Calculated properties

Cu Σ13(134) GB with interstitial S at site 1 by LDA (VASP, on a learned potential's structure, mesh ang: 32) → GB segregation energy E_seg per defect -0.696 eV, interfacial energy of the grain boundary 0.69 J/m²
Σ17(530) grain boundary in Cu with C in hole 1 and C in hole 3, in a 2-fold cell by PET-MAD (a learned potential) → GB segregation energy E_seg per defect -0.631 eV, interfacial energy of the grain boundary 0.635 J/m², grain boundary excess volume 0.363 Å
a (10-11) grain boundary in Ru with C in hole 2 and C in hole 3 by PET-MAD (a learned potential) → GB segregation energy E_seg per defect -0.233 eV, interfacial energy of the grain boundary -0.169 J/m², grain boundary excess volume 0.885 Å
a (10-13) grain boundary in Ru with S for its roomy atom and S for its tight atom by PET-MAD (a learned potential, grain ang: 16, relaxed ang: 12) → GB segregation energy E_seg per defect -0.284 eV, grain boundary excess volume 1.26 Å
O-segregated Σ5(310) GB of Mo (3-fold cell, interstitial position 2) by PET-MAD (a learned potential) → GB segregation energy E_seg per defect -1.68 eV, grain boundary excess volume 0.270 Å
C-doped Mo Σ3(111) grain boundary (interstitial site 1) by r2SCAN (VASP, on a learned potential's structure, mesh ang: 32) → GB segregation energy E_seg per defect -2.11 eV